r2SCAN with semicore states predicts that an O atom (bonded to 3 Ga at 1.86 to 2.02 Å) in amorphous In-Ga oxide (In:Ga = 1:1) (defect-free, quenched sample 5) (remark: such values missed their lab check; a learned potential made the glass) has an electric quadrupole coupling constant C_Q of the O-17 nucleus of 4.58 MHz. HSE06 on r2SCAN geometries predicts that an O atom (bonded to 3 In and 1 Ga; 2.77 Å from the defect) at an O vacancy holding one H (charge -1; as H on metal; the missing O was bonded to 2 In and 1 Ga; nearest metals In at 1.9 Å, In at 2.0 Å, Ga at 2.8 Å, In at 3.4 Å and In at 3.4 Å) in amorphous InGaO_x (In/Ga = 2/1) (remark: such values missed their lab check; a learned potential made the glass; it may ionize in a larger cell; metals trap two of the electrons, and in HSE06 such forms are almost never as stable as charge +1; includes a lasting rearrangement of the glass) has an electric quadrupole coupling constant C_Q of the O-17 nucleus of 1.83 MHz. LAK on r2SCAN geometries predicts that an O atom (bonded to 1 In and 2 Zn at 1.92 to 2.07 Å) in non-crystalline In–Ga–Zn oxide with [In]:[Ga]:[Zn] = 1:3:6 (defect-free quenched configuration #7) (remark: such values missed their lab check; a learned potential made the glass) has an electric quadrupole coupling constant C_Q of the O-17 nucleus of 3.52 MHz. r2SCAN predicts that an O atom (bonded to 1 In and 2 Ga; 3.45 Å from the defect) at interstitial H (charge +1; as a hydroxyl; nearest metals Ga at 2.5 Å, In at 2.6 Å, In at 2.8 Å, In at 3.1 Å and In at 3.3 Å) in non-crystalline In–Ga–Zn oxide with [In]:[Ga]:[Zn] = 3:2:1 (remark: such values missed their lab check; a learned potential made the glass) has an electric quadrupole coupling constant C_Q of the O-17 nucleus of -4.53 MHz and an asymmetry parameter of the nuclear quadrupole interaction of 0.79. r2SCAN predicts that an O atom (bonded to 3 In and 1 Zn; 2.98 Å from the defect) at an O vacancy holding one H (charge -1; as H on metal; the missing O was bonded to 3 In and 1 Zn; nearest metals In at 2.0 Å, Zn at 2.4 Å, In at 2.4 Å, In at 2.5 Å and Zn at 2.9 Å) in non-crystalline In–Ga–Zn oxide with [In]:[Ga]:[Zn] = 2:1:3 (remark: such values missed their lab check; a learned potential made the glass; metals trap two of the electrons, and in HSE06 such forms are almost never as stable as charge +1; includes a lasting rearrangement of the glass) has an electric quadrupole coupling constant C_Q of the O-17 nucleus of 1.70 MHz and an asymmetry parameter of the nuclear quadrupole interaction of 0.18. r2SCAN gives an O atom (bonded to 3 In and 1 Ga; 3.71 Å from the defect) at an O vacancy with one H 2.8 Å away (charge -1; as H on metal; the missing O was bonded to 3 Ga; the metals nearest to the vacant site are Ga at 1.5 Å, Ga at 1.7 Å, Ga at 2.2 Å, Ga at 3.2 Å and Ga at 3.3 Å) in amorphous InGaO_x (In/Ga = 1/5) (remark: such values missed their lab check; a learned potential made the glass; metals trap two of the electrons, and in HSE06 such forms are almost never as stable as charge +1) an electric quadrupole coupling constant C_Q of the O-17 nucleus of 3.06 MHz and an asymmetry parameter of the nuclear quadrupole interaction of 0.78. LAK on r2SCAN geometries predicts that an O atom (bonded to 3 In and 1 Ga; to 2 In and 1 Ga without the defect; 3.21 Å from the defect) at an O vacancy with one H 3.7 Å away (charge -1; as H on metal; the missing O was bonded to 2 In and 1 Ga; the metals nearest to the vacant site are In at 2.0 Å, In at 2.0 Å, In at 3.4 Å, In at 3.4 Å and In at 3.5 Å) in amorphous In-Ga oxide (In:Ga = 3:1) (remark: such values missed their lab check; a learned potential made the glass; metals trap two of the electrons, and in HSE06 such forms are almost never as stable as charge +1) has an electric quadrupole coupling constant C_Q of the O-17 nucleus of -2.48 MHz. r2SCAN gives an O atom (bonded to 2 In and 2 Zn; 3.18 Å from the defect) at an O vacancy (charge +2; the missing O was bonded to 2 In and 2 Zn; nearest metals In at 2.2 Å, Zn at 2.5 Å, Zn at 2.5 Å, Zn at 2.9 Å and Zn at 3.2 Å) in amorphous In-Ga-Zn oxide (In:Ga:Zn = 5:1:6) (remark: such values missed their lab check; a learned potential made the glass; includes a lasting rearrangement of the glass) an electric quadrupole coupling constant C_Q of the O-17 nucleus of -2.43 MHz and an asymmetry parameter of the nuclear quadrupole interaction of 0.66. LAK on r2SCAN geometries gives an O atom (neighbours Ga at 1.81 Å (which has 4 O), Ga at 1.85 Å (4 O), In at 2.31 Å (3 O); 3.57 Å from the defect) at an O vacancy holding one H (charge -1; as H on metal; the missing O was bonded to 1 In, 1 Ga and 1 Zn; nearest metals In at 1.6 Å, Zn at 1.9 Å, Ga at 2.1 Å, Ga at 3.1 Å and Ga at 3.3 Å) in non-crystalline In–Ga–Zn oxide with [In]:[Ga]:[Zn] = 1:2:1 (remark: such values missed their lab check; a learned potential made the glass; it may ionize in a larger cell; metals trap two of the electrons, and in HSE06 such forms are almost never as stable as charge +1; includes a lasting rearrangement of the glass) an electric quadrupole coupling constant C_Q of the O-17 nucleus of 4.69 MHz and an asymmetry parameter of the nuclear quadrupole interaction of 0.63. LAK on r2SCAN geometries gives an O atom (bonded to 1 Ga and 2 Zn at 1.83 to 1.96 Å) in amorphous Ga-Zn oxide (Ga:Zn = 1:2) (defect-free, quenched sample 3) (remark: such values missed their lab check; a learned potential made the glass) an electric quadrupole coupling constant C_Q of the O-17 nucleus of 4.09 MHz. HSE06 on r2SCAN geometries predicts that an O atom (bonded to 1 In and 2 Ga; 3.73 Å from the defect) at interstitial H (charge -1; as a hydroxyl; nearest metals Ga at 2.4 Å, Ga at 2.5 Å, Ga at 2.8 Å, In at 2.9 Å and In at 3.2 Å) in amorphous InGaO_x (In/Ga = 1/2) (remark: such values missed their lab check; a learned potential made the glass; metals trap two of the electrons, and in HSE06 such forms are almost never as stable as charge +1; includes a lasting rearrangement of the glass) has an electric quadrupole coupling constant C_Q of the O-17 nucleus of 5.00 MHz. HSE06 on r2SCAN geometries predicts that an O atom (bonded to 2 In, 1 Ga and 1 Zn; 3.40 Å from the defect) at an O vacancy (charge 0; the missing O was bonded to 1 In and 2 Zn; nearest metals Zn at 1.8 Å, In at 1.8 Å, Zn at 1.8 Å, In at 3.4 Å and In at 3.4 Å) in non-crystalline In–Ga–Zn oxide with [In]:[Ga]:[Zn] = 1:3:2 (remark: such values missed their lab check; a learned potential made the glass) has an electric quadrupole coupling constant C_Q of the O-17 nucleus of -2.46 MHz.